Formula & System & Theory & Remark & Effective coordination number of W & Largest displacement of W from its ideal site [Å] & Mean bond length of La [Å] & Shortest bond of La [Å] & Effective coordination number of La & Largest displacement of La from its ideal site [Å] \\
\hline
anatase TiO2 with 2 La for Ti and 1 W for Ti in 16 formula units & lowest arrangement found, stress-free, space group P1 & r²SCAN+rVV10 & not checked against measurements & 5.6 & 0.42 & 2.331 & 2.218 & 5.6 & 0.19 \\